DFT results

Task: estimate the r2SCAN+rVV10 result for SnTeSe<sub>4</sub> (P2/m, monoclinic).
Answer: electronic density of states at the Fermi level N(E<sub>F</sub>) 0.044 per eV per atom

Q: What does r2SCAN give for the La-In-Ga compound LaInGa<sub>2</sub> (P4/mmm, tetragonal)?
A: The electronic density of states at the Fermi level N(E<sub>F</sub>) is 0.47 per eV per atom.

Task: estimate the r2SCAN result for the Nb-Mo-Rh compound Nb<sub>2</sub>MoRh (P4/mmm, tetragonal).
Answer: ε<sub>1</sub> at 633 nm -6.8 and absorptive part ε<sub>2</sub> of the complex permittivity for 633 nm light 49

Q: What does r2SCAN+U give for CoInGaO<sub>4</sub> (cobalt indium gallium oxide) (Imma, orthorhombic)?
A: The average electron effective mass is 0.27 m_e.

Q: What does r2SCAN give for tin-119 Mössbauer spectra of Ca-Cu-Sn compound Ca<sub>3</sub>CuSn<sub>3</sub> (C2/m, monoclinic)?
A: The average Mössbauer isomer shift (IS) referenced to CaSnO<sub>3</sub> or SnO<sub>2</sub> is 1.92 mm/s.

Task: estimate the HSE06 result for BiScS<sub>3</sub> (bismuth scandium sulfide) (R3c, rhombohedral).
Answer: theoretical band gap E<sub>g</sub> 2.43 eV

Q: What does r2SCAN give for the Nb-V-W compound NbV<sub>4</sub>W<sub>5</sub> (P4/mmm, tetragonal)?
A: The unscreened free-carrier plasma energy ħω_p is 7.04 eV, the unscreened plasma energy (minimum over polarisation directions) is 6.09 eV, the localized surface plasmon resonance quality factor −ε<sub>1</sub>/ε<sub>2</sub> at 633 nm is 0.05, the solar absorptivity of the opaque material is 35 %, the luminous transmittance of a 10 nm thick film is 18 % and the width of the hyperbolic frequency range is 0.00 eV.

Task: estimate the r2SCAN result for Co<sub>2</sub>CuSnGe (cobalt copper tin germanide) (Pmma, orthorhombic).
Answer: d<sub>NN</sub>(Co–Ge) 2.30 Å, closest Cu–Cu contact distance 2.49 Å and d<sub>NN</sub>(Co–Sn) 2.58 Å